{"compound": "gaseous Ni(C2H4)", "system": "name: (ethylene)nickel", "method": "G0W0@ωB97X-D3(BJ)//ωB97X-D3(BJ)", "remark": "not checked against measurements", "binding energy of occupied level 1, counted from the highest, with levels of like energy grouped [eV]": 6.6, "binding energy of occupied level 2, counted from the highest, with levels of like energy grouped [eV]": 6.9, "binding energy of occupied level 3, counted from the highest, with levels of like energy grouped [eV]": 7.2, "binding energy of occupied level 4, counted from the highest, with levels of like energy grouped [eV]": 7.9, "binding energy of occupied level 5, counted from the highest, with levels of like energy grouped [eV]": 10.5, "binding energy of occupied level 6, counted from the highest, with levels of like energy grouped [eV]": 12.6}
{"compound": "gaseous GaH3(NCMe)", "system": "name: (acetonitrile)trihydridogallium", "method": "G0W0@ωB97X-D3(BJ)//ωB97X-D3(BJ)", "binding energy of occupied level 1, counted from the highest, with levels of like energy grouped [eV]": 9.9}
{"compound": "gaseous ZrO(OH)2", "system": "name: dihydroxooxozirconium", "method": "G0W0@ωB97X-D3(BJ)//ωB97X-D3(BJ)", "remark": "not checked against measurements", "binding energy of occupied level 1, counted from the highest, with levels of like energy grouped [eV]": 10.6, "binding energy of occupied level 2, counted from the highest, with levels of like energy grouped [eV]": 10.9, "binding energy of occupied level 3, counted from the highest, with levels of like energy grouped [eV]": 11.5, "binding energy of occupied level 4, counted from the highest, with levels of like energy grouped [eV]": 12.1, "binding energy of occupied level 5, counted from the highest, with levels of like energy grouped [eV]": 12.7, "binding energy of occupied level 6, counted from the highest, with levels of like energy grouped [eV]": 16.5}
{"compound": "gaseous SiF2(OtBu)", "system": "name: (tert-butoxo)difluorosilicon", "method": "G0W0@ωB97X-D3(BJ)//ωB97X-D3(BJ)", "remark": "not checked against measurements", "binding energy of occupied level 1, counted from the highest, with levels of like energy grouped [eV]": 9.3, "binding energy of occupied level 2, counted from the highest, with levels of like energy grouped [eV]": 11.4, "binding energy of occupied level 3, counted from the highest, with levels of like energy grouped [eV]": 11.9, "binding energy of occupied level 4, counted from the highest, with levels of like energy grouped [eV]": 13.2, "binding energy of occupied level 5, counted from the highest, with levels of like energy grouped [eV]": 13.3, "binding energy of occupied level 6, counted from the highest, with levels of like energy grouped [eV]": 13.6}